First-principles data

ωB97M-V/SMD//B3LYP-D4 predicts that the rupture of the Si–N linkage of SiF3-N(SiH3)2, a molecular model of silicon nitride, by F⁻ together with NH4⁺ in aqueous medium (3 further explicit waters, etchant at 1 mol/L, its parts already together, associative path) (remark: this method missed its lab check) has an electronic energy of the fourth transition state relative to the separated reactants (2 H transfers) of -66.4 kJ/mol, an electronic energy of INT4 (adduct) relative to the separated reactants of -114.0 kJ mol⁻¹, an electronic energy of TS5 (Si–N bond cleavage) relative to the separated reactants of -101.8 kJ mol⁻¹ and an electronic energy of the exit-channel complex relative to the separated-reactant asymptote of -120.6 kJ mol⁻¹.

ωB97M-V/SMD//B3LYP-D4 gives the reaction of HF with SiF3–SnH3 (model compound for SiGeSn) that cleaves the Si–Sn linkage in aqueous solution (3 further explicit waters, etchant at 1 mol/L, associative path) (remark: this method missed its lab check) an electronic energy of the fourth transition state (hydrogen transfer) relative to the isolated reactants of -13.3 kJ mol⁻¹ and an electronic energy of the exit-channel complex relative to the separated-reactant asymptote of -132.9 kJ mol⁻¹.

ωB97M-V/SMD//B3LYP-D4 predicts that Si-N bond breaking by H2O (NH3-assisted, aqueous, Si3N4 cluster model SiF3-NHSiH3) (3 further explicit waters, etchant at 1 mol/L, associative path) (remark: this method missed its lab check) has an electronic energy of the fourth transition state (hydrogen transfer) relative to the isolated reactants of -72.4 kJ mol⁻¹, an electronic energy of INT4 (adduct) relative to the separated reactants of -79.1 kJ mol⁻¹, an electronic energy of TS5 (Si–N bond cleavage) relative to the separated reactants of -75.0 kJ mol⁻¹ and an electronic energy of the exit-channel complex relative to the separated-reactant asymptote of -133.4 kJ mol⁻¹.

ωB97M-V/SMD//B3LYP-D4 predicts that the aqueous cleavage of the Si-O bond of Si(OSiH3)2(NH2)-OSiH3 (a cluster model of silicon oxynitride) by HF (3 further explicit waters, etchant at 1 mol/L, associative path) (remark: this method missed its lab check; the vibrations don't confirm a saddle) has an electronic energy of the fourth saddle point (Si–O dissociation step) relative to the separated-reactant asymptote of -67.5 kJ mol⁻¹.

ωB97M-V/SMD//B3LYP-D4 predicts that the aqueous cleavage of the Sn-O bond of Sn(OH)3-OSn(OH)3 (a cluster model of SnO2) by oxalic acid (3 further explicit waters, etchant at 1 mol/L, a path on which the metal first binds the new group) (remark: this method missed its lab check; no saddle was found, so a constrained structure stands in for it; includes the metal's uptake of water; the metal may hold too few waters; forms with a further bridge, which can be much lower, were left out) has an electronic energy of the fourth saddle point (Sn–O dissociation step) relative to the separated-reactant asymptote of -185.9 kJ mol⁻¹.

ωB97M-V/SMD//B3LYP-D4 predicts that HF2⁻-induced rupture of the Si–Si bond in the model silicon cluster SiH3-SiH3 in water (3 further explicit waters, etchant at 1 mol/L, associative path) (remark: this method missed its lab check) has an electronic energy of the fourth transition state relative to the separated reactants (2 H transfers) of 38.1 kJ/mol and an electronic energy of the exit-channel complex relative to the separated-reactant asymptote of -132.3 kJ mol⁻¹.

ωB97M-V/SMD//B3LYP-D4 predicts that OH⁻-mediated Si–O bond scission in aqueous SiF3-OSi(CH3)3 (a molecular model of a silylated oxide or low-dielectric-constant film) (3 further explicit waters, etchant at 1 mol/L, associative path) (remark: this method missed its lab check) has an electronic energy of the fourth saddle point (Si–O dissociation step) relative to the separated-reactant asymptote of -101.5 kJ mol⁻¹ and an electronic energy of the exit-channel complex relative to the separated-reactant asymptote of -136.2 kJ mol⁻¹.

ωB97M-V/SMD//B3LYP-D4 gives ethylenediamine-promoted aqueous Si-Si hydrolysis in Si(OH)3-SiH3 (Si cluster model) (3 further explicit waters, etchant at 1 mol/L, associative path) (remark: this method missed its lab check) an electronic energy of the fourth transition state (hydrogen transfer) relative to the isolated reactants of -41.4 kJ mol⁻¹ and an electronic energy of the exit-channel complex relative to the separated-reactant asymptote of -162.5 kJ mol⁻¹.